Task: estimate the r2SCAN + spin-orbit coupling result for CrHfN2 in I41/amd.
Answer: MAE density -0.14 MJ/m³ and magnetic anisotropy energy (MAE) -0.037 meV per magnetic atom